Compound & Symmetry & System & Functional & Result \\
\hline
Ca2MgAg4Al3 intermetallic & P-4m2, no. 115 & point defect Ga_Mg, 1/4 substitution & AM05 & near-Fermi-level density of states (DOS, window half-width ≈ 0.4 eV) 0.506 states/eV per atom \\
hafnium copper carbide (Hf3CuC) & Cmcm, no. 63 & (110) facet, 9.5 Å thick & r²SCAN & calculated VBM–CBM gap 0.00 eV \\
hafnium cobalt boride (HfCo2B2) & I4/mmm, no. 139 & - & GGA-PBEsol & near-Fermi-level density of states (DOS, window half-width ≈ 0.4 eV) 0.469 states/eV per atom \\
NbMoS2Se2 & Cm, no. 8 & 2D sheet, thickness 1 layer & r2SCAN+D3(BJ)-ATM & E_f -0.94 eV atom⁻¹ \\